When CaSc3 [P-6m2] is calculated with r²SCAN, the L* value is 81, the a* is -3, the colour coordinate b* is 0.00 and the chroma (C*ab) is 3. We ran r2SCAN+U on Cu5FeO8 [F-43m] and found that its hull distance is 84 meV/atom and its mass density is 5.90 g/cm3. We ran r²SCAN on Ca6Pd3Cu [P21/m] and found that its plasma energy ħω_p is 2.27 eV, its root-mean-square Fermi velocity is 3.32 ×10⁵ m/s, its ρ0λ product is 34.1 ×10⁻¹⁶ Ω m², its smallest intraband plasma frequency is 2.04 eV, its ħω_p (max) is 2.40 eV and its ρλ along the most favorable axis is 31.5 ×10⁻¹⁶ Ω m². When IrPt2B2 [C2/m] is calculated with r²SCAN, the interband contribution to ε2 at 3 eV is 14 and the interband contribution to ε2 at 5 eV is 10. When Mn3Fe5 [Pmm2] is calculated with r²SCAN, the formation energy per atom is 0.06 eV/atom. When Sr5Pu3O12 [Amm2] is calculated with r2SCAN+U, the hull distance is 3 meV/atom and the mass density is 7.15 g/cm3. When Ba3Mg4Zn4 [Immm] is calculated with r²SCAN, the average Bader charge of Ba is 1.05 e, the average Bader charge of Mg is 1.06 e and the average Bader charge of Zn is -1.85 e. We ran r²SCAN on BaIrGa3 [P-1] and found that its PDOS(EF) of barium 5d orbitals per eV per atom of Ba is 0.30, its PDOS(EF) of iridium 5d orbitals per eV per atom of Ir is 0.21, its PDOS(EF) of gallium 4s orbitals per eV per atom of Ga is 0.016 and its PDOS(EF) of gallium 4p orbitals per eV per atom of Ga is 0.13. We ran r²SCAN on EuNi5In [R-3m] and found that its formation energy per atom is -0.18 eV/atom. We ran r²SCAN on Co7B3 [P63mc] and found that its PDOS(EF) of cobalt 3d orbitals per eV per atom of Co is 0.61 and its PDOS(EF) of boron 2p orbitals per eV per atom of B is 0.14. When Ir6Sn2B [Fm-3m] is calculated with r²SCAN, the shear modulus of elasticity is 125 GPa, the Young's modulus of elasticity is 326 GPa, the Poisson's ratio ν is 0.30, the mass density is 17.7 g/cm3, the inverse volume compressibility is 275 GPa and the universal elastic anisotropy index is 0.00. We ran r²SCAN on AgZnCr4S8 [F-43m] and found that its net magnetization is 0.79 μ_B/atom. When C12H14N4O5 [P-1] is calculated with r2SCAN+rVV10, the average QTAIM atomic volume of C is 8.6 Å^3, the average QTAIM atomic volume of H is 4.0 Å^3, the average QTAIM atomic volume of O is 17.6 Å^3 and the average QTAIM atomic volume of N is 16.3 Å^3. When Ta2Co3Au2 [R-3m] is calculated with r²SCAN, the plasma energy ħω_p is 3.03 eV, the root-mean-square Fermi velocity is 3.30 ×10⁵ m/s, the ρ0λ product is 18.6 ×10⁻¹⁶ Ω m², the smallest intraband plasma frequency is 2.92 eV, the ħω_p (max) is 3.24 eV and the ρλ along the most favorable axis is 17.5 ×10⁻¹⁶ Ω m². When Rb2Mg2BiAs [P4mm] is calculated with HSE, the computed direct band gap is 1.23 eV, the computed band-gap energy (incl. SOC) is 0.70 eV and the computed spin-orbit-corrected direct band-gap energy is 0.76 eV. When RhPtCu6 [P4/mmm] is calculated with r²SCAN, the interband contribution to ε2 at 0.5 eV is 64, the interband contribution to ε2 at 0.75 eV is 33, the interband contribution to ε2 at 1 eV is 31, the interband contribution to ε2 at 1.25 eV is 28, the interband contribution to ε2 at 1.5 eV is 26 and the interband contribution to ε2 at 2 eV is 18.